When V3PtC (space group Pm-3m) is calculated with DFT-r2SCAN, the log-log slope of magnetic moment versus volume is 2.70 and the bulk modulus −V(∂P/∂V) is 225 GPa.

We ran DFT-r2SCAN on Ti3TaNb4 (space group Immm) and found that its log-log slope of magnetic moment versus volume is 3.72 and its bulk modulus −V(∂P/∂V) is 146 GPa.

When La4SiBi2 (space group I-42d, no. 122) is calculated with r2SCAN+rVV10, the log-log slope of magnetic moment versus volume is 4.19 and the bulk modulus −V(∂P/∂V) is 49.3 GPa.

We ran r2SCAN+rVV10 on BaSrPdAl (space group R3m) and found that its log-log slope of magnetic moment versus volume is -4.31 and its bulk modulus −V(∂P/∂V) is 18.0 GPa.

We ran DFT-r2SCAN on NdCr4Al8 (space group I4/mmm, no. 139) (remark: 4f moments left out) and found that its log-log slope of magnetic moment versus volume is 0.92 and its bulk modulus −V(∂P/∂V) is 95.0 GPa.

When V3NiAl (space group P21/m) is calculated with DFT-r2SCAN, the log-log slope of magnetic moment versus volume is 3.08 and the bulk modulus −V(∂P/∂V) is 161 GPa.

We ran DFT-r2SCAN on Ti3Pt2Au (space group P4/mmm, no. 123) and found that its log-log slope of magnetic moment versus volume is 0.78 and its bulk modulus −V(∂P/∂V) is 186 GPa.

When Cr2MnGeN (space group Pmm2, no. 25) is calculated with DFT-r2SCAN, the log-log slope of magnetic moment versus volume is 1.00 and the bulk modulus −V(∂P/∂V) is 110 GPa.

When Ca2CoPdN (space group P4/mmm, no. 123) is calculated with DFT-r2SCAN, the log-log slope of magnetic moment versus volume is 0.76 and the bulk modulus −V(∂P/∂V) is 79.2 GPa.

When Fe2CoPtN (space group P4/mmm, no. 123) is calculated with DFT-r2SCAN, the log-log slope of magnetic moment versus volume is 0.52 and the bulk modulus −V(∂P/∂V) is 215 GPa.

We ran DFT-r2SCAN on Ba6In2N (space group Fm-3m, no. 225) and found that its log-log slope of magnetic moment versus volume is 0.17 and its bulk modulus −V(∂P/∂V) is 20.2 GPa.

We ran DFT-r2SCAN on MoFe2Ni (space group P4/mmm, no. 123) and found that its log-log slope of magnetic moment versus volume is 2.35 and its bulk modulus −V(∂P/∂V) is 194 GPa.